Calculated properties

compound	space group	functional	result
Ga₄S₃Te₃	C2/m, #12	r2SCAN+rVV10	density of electronic states g(E) within roughly 0.2 eV on either side of the Fermi level 0.219 states/eV per atom
TiIn	P4/mmm, #123	WC	density of electronic states g(E) within roughly 0.2 eV on either side of the Fermi level 0.820 states/eV per atom; ⟨vF⟩ 3.603 10⁵ m/s; isotropic shear modulus μ (Hill approximation) 59.08 GPa; Young's modulus (Voigt–Reuss–Hill average) 149.8 GPa; elastic stiffness c11 186.3 GPa; elastic stiffness c12 56.83 GPa